beta-Ga2O3 (C2/m), Li on Ga's site next to a vacancy of O, on the Ga site with 4 O neighbours at a mean 1.84 Å and the O site with 3 Ga neighbours at a mean 1.91 Å, net spin 2 μB at charge +2 and 1 μB at charge +1 by DD-r2SCAN (remark: the host also self-traps holes; from an extrapolated curve; such barriers missed their lab check, and real ones can be far lower) -> classical hole-capture energy barrier from the crossing of the configuration-coordinate curves, initial charge +1 0.00 eV
HfZrO4 (Pc), vacancy of Hf, net spin 0 μB at charge -2 and 1 μB at charge -3, in a metastable form at charge -3 by r²SCAN (remark: one charge is never the lowest (negative U); one vibration describes it poorly; from an extrapolated curve; such barriers missed their lab check, and real ones can be far lower) -> ΔEb for electron capture, q = -2 (classical, from potential energy curves along the configuration coordinate) 0.08 eV